Computed values

BaAl2ZrO6 (R32) (12 GPa) was studied in r²SCAN, where its relative change in volume ΔV/V_0 equals -5.691 %.

CIN (R3m) (at 2 GPa) was studied in HSE06+D3, where its relative change in volume ΔV/V_0 equals -18.96 %.

CrTi2HfN4 (R3m) (2 GPa) was studied in PBEsol, where its relative change in volume ΔV/V_0 equals -0.688 %.

urea (CH4N2O) (P-421m) (1 GPa) was studied in HSE06+D3, where its relative change in volume ΔV/V_0 equals -4.816 %.

Within r²SCAN, W5Si3 (I4/mcm) (at 6 GPa) is found to have a relative change in volume ΔV/V_0 of -1.988 %.

Within HSE06, InGa3Al4N8 (P3m1) (3 GPa) is found to have a relative change in volume ΔV/V_0 of -1.359 %.

Within r²SCAN, Hf9Ni11 (I4/m) (at 6 GPa) is found to have a relative change in volume ΔV/V_0 of -3.373 %.

La2GeI2 (R-3m) (at 8 GPa) was studied in rev-vdW-DF2, where its relative change in volume ΔV/V_0 equals -16.51 %.

LaSH (P-6m2) (3 GPa) was studied in HSE06, where its relative change in volume ΔV/V_0 equals -3.323 %.

Within PBEsol, Bi6O8S (R-3) (at 7.5 GPa) is found to have a relative change in volume ΔV/V_0 of -10.88 %.

Zr4Ir2Co (R-3m) (at 8 GPa) was studied in r²SCAN, where its relative change in volume ΔV/V_0 equals -4.563 %.

Within r²SCAN, SnGe3 (R3m) (0.5 GPa) is found to have a relative change in volume ΔV/V_0 of -0.804 %.

Ag4CuAuNb2Te8 (I-4m2) (at 1.5 GPa) was studied in HSE06, where its relative change in volume ΔV/V_0 equals -6.008 %.

NaLi2CrO4 (I-42m) (5 GPa) was studied in r²SCAN, where its relative change in volume ΔV/V_0 equals -8.822 %.

Within r2SCAN+D3(BJ), BNH2 (P43212) (2 GPa) is found to have a relative change in volume ΔV/V_0 of -12.30 %.

Within HSE06, TlMgSbBr6 (P312) (at 0.5 GPa) is found to have a relative change in volume ΔV/V_0 of -3.421 %.

Sn5S2SeTe2 (R-3m) (4 GPa) was studied in r²SCAN, where its relative change in volume ΔV/V_0 equals -6.600 %.

Ti4SnC2Se (P-6m2) (5 GPa) was studied in r²SCAN, where its relative change in volume ΔV/V_0 equals -2.985 %.

Within PBEsol, potassium cyanide (Cc) (2 GPa) is found to have a relative change in volume ΔV/V_0 of -10.02 %.

Pb5S2SeTe2 (I4mm) (2 GPa) was studied in HSE06, where its relative change in volume ΔV/V_0 equals -5.129 %.

Within r²SCAN, Ga3BN2P2 (P3m1) (6 GPa) is found to have a relative change in volume ΔV/V_0 of -4.509 %.

Within r²SCAN, PtCuAl6 (P4/mmm) (3 GPa) is found to have a relative change in volume ΔV/V_0 of -2.397 %.

Pt3Pd2Cu (P-3m1) (9 GPa) was studied in r²SCAN, where its relative change in volume ΔV/V_0 equals -3.590 %.

Sn2ZrS4Te2 (P-3m1) (at 6 GPa) was studied in r2SCAN+rVV10, where its relative change in volume ΔV/V_0 equals -12.34 %.